formula, space group, system, functional, remark, result
anticotunnite Li2O, -, (001) facet, DFT-r2SCAN, -, E_vac − E_VBM 3.98 eV
Ge29Se27, Cm, (401) facet, r2SCAN+D4, perhaps lowered by a distortion, surface energy σ 0.22 J/m2
VO2F, Cc, -, DFT-HSE06, -, theoretical direct band gap 3.50 eV
Zn4ReN5, Cc, -, DFT-HSE06, -, net magnetization 0.00 μB/atom
LaY2W2N7, Cmc2_1, -, DFT-r2SCAN, -, theoretical direct band gap 1.88 eV
SrHfTeO6, P312, (10-11) facet, DFT-r2SCAN, may be polar, surface energy σ 1.03 J/m2
BaPt5, P6/mmm, -, DFT-r2SCAN, -, compression modulus 165 GPa
Sn7Ge15IrO44(PO4), P1, -, r2SCANh, -, E_form -1.75 eV atom⁻¹